| Compound | Space group | Theory | Result |
|---|---|---|---|
| Sr₃FeO₄Cl | No. 129 | r2SCAN | largest atomic moment 3.61 μB; magnetisation 0.00 T; lead of parallel spins over the best other order -275 meV per magnetic atom |
| BaEu₂(BO₃)₂ | No. 8 | r2SCAN | net moment 1.27 μB/atom |
| Tl₂PtI₅Cl | No. 4 | r2SCAN+rVV10 | density 6.86 g/cm³; energy above competing phases 9 meV/atom; cohesive energy 2.70 eV/atom |
| KCrO(SO₄) | No. 15 | r2SCAN+U | energy of formation -1.89 eV/atom |
| LuB | No. 166 | PBE | energy of formation -0.47 eV/atom |
| GdB₂C | No. 51 | r2SCAN | energy of formation -0.50 eV/atom |
| Th₃InN | No. 221 | PBEsol, quasi-harmonic to first order | mean linear thermal expansion at 300 K by PBEsol 8.4 10⁻⁶/K; mean linear thermal expansion from 300 to 1000 K by PBEsol 9.2 10⁻⁶/K; mean Grüneisen parameter at 300 K by PBEsol 1.56 |
| CrMn₃B₂ | No. 42 | r2SCAN | bulk modulus 230 GPa |